Simulation summary

tetragonal Nb₄Ta₃ (I4/mmm) by DFT (PBEsol) -> enthalpy of formation 0.0 eV per atom
Al3BNAs3 (Cm) by MS0 (remark: doubtful: it includes the strain energy of another functional's geometry) -> enthalpy of formation -0.3 eV per atom
hexagonal TaW₃Se₈ (P6̄m2) by SG4 (remark: doubtful: it includes the strain energy of another functional's geometry) -> enthalpy of formation -0.7 eV per atom
tetragonal ZrSc₂Zn (P4/mmm) by SevenNet-l3i5 (machine-learned potential) -> enthalpy of formation -0.2 eV per atom
Co2NiRuAl4 (Pmm2) by optB88-vdW (remark: doubtful: it includes the strain energy of another functional's geometry) -> enthalpy of formation -0.7 eV per atom
MgIn2GaSn2 (Ibam) by PET-OMat-S (machine-learned potential) -> enthalpy of formation 0.0 eV per atom
orthorhombic AsS (Cmc2₁) by rev-vdW-DF2 -> enthalpy of formation 0.0 eV per atom; vs experiment: AsS (β, realgar): formation enthalpy -31 kJ/mol (298.15 K)
SrPbF6 (R-3) by HSE06 hybrid DFT (remark: doubtful: it includes the strain energy of another functional's geometry) -> enthalpy of formation -2.7 eV per atom
monoclinic NbLaSr₂O₆ (C2/m) by vdW-DF2 -> enthalpy of formation -3.4 eV per atom
stannite InMn₂CuSe₄ by DFT-LDA (remark: doubtful: it includes the strain energy of another functional's geometry) -> enthalpy of formation -0.3 eV per atom
cubic AlGaCuPt (F4̄3m) by mBEEF -> enthalpy of formation -0.6 eV per atom
tetragonal BiCu₂NdO₂Se₂ (P4mm) by DFT (PBEsol) -> enthalpy of formation -1.3 eV per atom
monoclinic BiSb₃Te₆ (C2/c) by r2SCAN meta-GGA (remark: doubtful: it includes the strain energy of another functional's geometry) -> enthalpy of formation 0.0 eV per atom
orthorhombic Cd₈S₃O₂SeTe₂ (Pmm2) by r2SCAN meta-GGA -> enthalpy of formation -0.7 eV per atom
hexagonal Cr₅Ge₃C (P6₃/mcm) by PET-OMat-S (machine-learned potential) -> enthalpy of formation 0.0 eV per atom
rhombohedral FeLa₂Te (R3̄m) by SevenNet-l3i5 (machine-learned potential) -> enthalpy of formation -0.5 eV per atom
monoclinic NbTaLa₂O₈ (C2) by vdW-DF-C09 (remark: doubtful: it includes the strain energy of another functional's geometry) -> enthalpy of formation -3.5 eV per atom
tetragonal ordered Cd₀.₄Hg₀.₆Se (I4̄m2) by PET-OMat-S+D3(BJ) (machine-learned potential) -> enthalpy of formation -0.3 eV per atom
tetragonal Ga₃Cu₄MgCa₂ (P4̄m2) by DFT (PBEsol) -> enthalpy of formation -0.3 eV per atom
tetragonal Cu₂La₂Se₅ (P4₂/m) by HSE06 hybrid DFT -> enthalpy of formation -1.2 eV per atom
tetragonal Au₈W (I4/mmm) by rMS-RPBEl (remark: doubtful: it includes the strain energy of another functional's geometry) -> enthalpy of formation 0.2 eV per atom
cubic Ni₃CoSe₄ (P4̄3m) by mBEEF (remark: doubtful: it includes the strain energy of another functional's geometry) -> enthalpy of formation -0.2 eV per atom
orthorhombic Co₄Zr₃Ge₄ (Immm) by SevenNet-l3i5 (machine-learned potential) -> enthalpy of formation -0.7 eV per atom
hexagonal Ni₅Zn (P6/mmm) by HSE06 hybrid DFT (remark: doubtful: it includes the strain energy of another functional's geometry) -> enthalpy of formation 0.1 eV per atom